Calculated properties

rhombohedral ordered Mg0.25Cd0.5Zn0.25O (R3m) was studied in DFT (r2SCAN), where its enthalpy of formation equals -1.65 eV/atom.

Within hybrid DFT (HSE06), tetragonal Ca2OPo (P4/nmm) is found to have an enthalpy of formation of -2.27 eV/atom.

hexagonal TiMoAlN (titanium molybdenum aluminum nitride) (P-6m2) was studied in PET-MAD-S 1.6 (machine-learned potential), where its enthalpy of formation equals -0.80 eV/atom.

Within DFT (LDA), hexagonal NaGaSi (sodium gallium silicide) (P6_3/mmc) is found to have an enthalpy of formation of -0.05 eV/atom.

tetragonal LaAuAgGe2 (lanthanum gold silver germanide) (I-4m2) was studied in PBEsol+SOC (remark: doubtful: it includes the strain energy of another functional's geometry), where its enthalpy of formation equals -0.60 eV/atom.

Within MACE-MPA-0 (machine-learned potential), orthorhombic intermetallic Hf3Ni6Zn2Ga (Immm) is found to have an enthalpy of formation of -0.48 eV/atom.

Within DFT (LDA), InGaAs2 (Cm) is found to have an enthalpy of formation of -0.25 eV/atom.

tetragonal intermetallic LaAg4Ga2 (I4/mmm) was studied in hybrid DFT (HSE06), where its enthalpy of formation equals -0.23 eV/atom.

Within hybrid DFT (HSE06), tetragonal NaBaAgSnSe4 (I-4) is found to have an enthalpy of formation of -1.07 eV/atom.

Within DFT (PBEsol), tetragonal intermetallic Hf2WIn (P4/mmm) is found to have an enthalpy of formation of -0.15 eV/atom.

CrFePt2 (I-4m2) was studied in DFT (r2SCAN), where its enthalpy of formation equals -0.33 eV/atom.

Within DFT (PBEsol), orthorhombic ordered Cs0.25Rb0.5K0.25F (Imm2) is found to have an enthalpy of formation of -2.58 eV/atom.